Computed values

tetragonal Ta2LaRbO7 (space group P4/mmm, no. 123) by r2SCAN => ratio of bulk to shear moduli (K/G) 2.73, speed of sound (longitudinal) 4.34 km s⁻¹, speed of sound (transverse waves) 2.15 km s⁻¹, mean sound speed 2.42 km s⁻¹, Debye temperature 290 K, minimum phonon thermal conductivity 0.78 W/mK
Ti6P2N (space group C2/m) by r2SCAN (remark: metallic, and in good metals electrons carry most of the heat) => ratio of bulk to shear moduli (K/G) 1.75, speed of sound (longitudinal) 7.87 km s⁻¹, speed of sound (transverse waves) 4.48 km s⁻¹, mean sound speed 4.98 km s⁻¹, Debye temperature 618 K, minimum phonon thermal conductivity 1.6 W/mK
triclinic C6H12O14P2Zn (space group P-1, no. 2) by r2SCAN+rVV10 => ratio of bulk to shear moduli (K/G) 1.70, speed of sound (longitudinal) 4.72 km s⁻¹, speed of sound (transverse waves) 2.71 km s⁻¹, mean sound speed 3.01 km s⁻¹, Debye temperature 431 K, minimum phonon thermal conductivity 1.3 W/mK
tetragonal Al5PdIr4 (space group P4/mmm, no. 123) by r2SCAN (remark: metallic, and in good metals electrons carry most of the heat) => ratio of bulk to shear moduli (K/G) 1.95, speed of sound (longitudinal) 5.60 km s⁻¹, speed of sound (transverse waves) 3.09 km s⁻¹, mean sound speed 3.44 km s⁻¹, Debye temperature 429 K, minimum phonon thermal conductivity 1.1 W/mK
pyrochlore ruthenate Ru2Eu2O7 by r2SCAN => ratio of bulk to shear moduli (K/G) 2.12, speed of sound (longitudinal) 6.25 km s⁻¹, speed of sound (transverse waves) 3.37 km s⁻¹, mean sound speed 3.76 km s⁻¹, Debye temperature 483 K, minimum phonon thermal conductivity 1.3 W/mK
hexagonal MnK6Se4 (space group P63mc, no. 186) by r2SCAN+rVV10 => ratio of bulk to shear moduli (K/G) 2.10, speed of sound (longitudinal) 3.59 km s⁻¹, speed of sound (transverse waves) 1.94 km s⁻¹, mean sound speed 2.16 km s⁻¹, Debye temperature 202 K, minimum phonon thermal conductivity 0.41 W/mK
cubic BiAuCaSr (space group F-43m, no. 216) by r2SCAN+rVV10 => ratio of bulk to shear moduli (K/G) 2.00, speed of sound (longitudinal) 3.10 km s⁻¹, speed of sound (transverse waves) 1.70 km s⁻¹, mean sound speed 1.89 km s⁻¹, Debye temperature 184 K, minimum phonon thermal conductivity 0.38 W/mK
monoclinic TaInCoS3 (space group P21/m, no. 11) by r2SCAN => ratio of bulk to shear moduli (K/G) 1.58, speed of sound (longitudinal) 3.44 km s⁻¹, speed of sound (transverse waves) 2.01 km s⁻¹, mean sound speed 2.23 km s⁻¹, Debye temperature 244 K, minimum phonon thermal conductivity 0.56 W/mK
Ca2ZrNbN4 (space group P2/m) by r2SCAN (remark: metallic, and in good metals electrons carry most of the heat) => ratio of bulk to shear moduli (K/G) 1.33, speed of sound (longitudinal) 8.50 km s⁻¹, speed of sound (transverse waves) 5.21 km s⁻¹, mean sound speed 5.75 km s⁻¹, Debye temperature 735 K, minimum phonon thermal conductivity 1.9 W/mK
triple perovskite Ir2Ba3NaO9 (space group P63/mmc, no. 194) by r2SCAN => ratio of bulk to shear moduli (K/G) 2.74, speed of sound (longitudinal) 4.28 km s⁻¹, speed of sound (transverse waves) 2.12 km s⁻¹, mean sound speed 2.38 km s⁻¹, Debye temperature 291 K, minimum phonon thermal conductivity 0.80 W/mK
monoclinic Nb4TaTi (space group C2/m, no. 12) by r2SCAN (remark: metallic, and in good metals electrons carry most of the heat) => ratio of bulk to shear moduli (K/G) 6.08, speed of sound (longitudinal) 4.66 km s⁻¹, speed of sound (transverse waves) 1.71 km s⁻¹, mean sound speed 1.94 km s⁻¹, Debye temperature 221 K, minimum phonon thermal conductivity 0.66 W/mK
Bi2CuMnSe5 (space group Cmc21) by r2SCAN+rVV10 (remark: metallic, and in good metals electrons carry most of the heat) => ratio of bulk to shear moduli (K/G) 1.88, speed of sound (longitudinal) 2.55 km s⁻¹, speed of sound (transverse waves) 1.42 km s⁻¹, mean sound speed 1.58 km s⁻¹, Debye temperature 164 K, minimum phonon thermal conductivity 0.36 W/mK
monoclinic Zn3Pt7 (space group C2/m, no. 12) by r2SCAN (remark: metallic, and in good metals electrons carry most of the heat) => ratio of bulk to shear moduli (K/G) 3.18, speed of sound (longitudinal) 4.26 km s⁻¹, speed of sound (transverse waves) 2.01 km s⁻¹, mean sound speed 2.26 km s⁻¹, Debye temperature 274 K, minimum phonon thermal conductivity 0.77 W/mK
tetragonal Ga2MgS4 (space group I-4, no. 82) by r2SCAN => ratio of bulk to shear moduli (K/G) 1.83, speed of sound (longitudinal) 4.94 km s⁻¹, speed of sound (transverse waves) 2.78 km s⁻¹, mean sound speed 3.09 km s⁻¹, Debye temperature 327 K, minimum phonon thermal conductivity 0.74 W/mK
orthorhombic ZrSrSe3 (space group Pnma, no. 62) by r2SCAN+rVV10 => ratio of bulk to shear moduli (K/G) 1.78, speed of sound (longitudinal) 4.14 km s⁻¹, speed of sound (transverse waves) 2.35 km s⁻¹, mean sound speed 2.61 km s⁻¹, Debye temperature 263 K, minimum phonon thermal conductivity 0.56 W/mK
hexagonal AuPdCa2As2 (space group P-6m2, no. 187) by r2SCAN (remark: metallic, and in good metals electrons carry most of the heat) => ratio of bulk to shear moduli (K/G) 2.34, speed of sound (longitudinal) 4.11 km s⁻¹, speed of sound (transverse waves) 2.14 km s⁻¹, mean sound speed 2.40 km s⁻¹, Debye temperature 255 K, minimum phonon thermal conductivity 0.60 W/mK